C interstitial near the nitrided SiO2/4H-SiC interface on the polar (0001) and (000-1) faces (0.4 Å into the 4H-SiC from interface 1, the Si face, (0001), of 4H-SiC against nitrided SiO2, bonded to 4 Si at charge +2, bonded to 4 Si at charge -2) was studied in HSE06 hybrid DFT (remark: one site in one model; the defect moves or rebonds away from this site; this method missed its lab check), where its isotropic C-13 hyperfine coupling of the atom with the most spin at charge state +1 equals 50.8 MHz. substitutional C at the O site with added H near the interface between amorphous Al2O3 and bixbyite In2O3(001) (a-Al2O3 side of interface 1, d = 0.4 Å) was studied in HSE06 hybrid DFT (remark: one site in one model; the passivant doesn't stay bonded at the defect; its depth differs with its charge; this method missed its lab check), where its isotropic C-13 hyperfine coupling of the atom with the most spin at charge state +6 equals 148.6 MHz. Within HSE06 hybrid DFT, V_Si near the Al2O3/4H-SiC(0001) interface (5.9 Å inside 4H-SiC from interface 1, where its Si face (0001) meets Al2O3, site bonded to 4 C) (remark: one site in one model; the defect moves or rebonds away from this site; this method missed its lab check) is found to have an isotropic C-13 hyperfine coupling of the atom with the most spin at charge state 0 of 62.5 MHz. carbon on the oxygen site with added hydrogen near the interface of a-Al2O3 on a-InGa3Zn2O8 (a-InGa3Zn2O8 side of interface 1, d = 5.9 Å) was studied in HSE06 hybrid DFT (remark: one site in one model; the passivant doesn't stay bonded at the defect; this method missed its lab check), where its isotropic C-13 hyperfine coupling of the atom with the most spin at charge state +4 equals 107.2 MHz.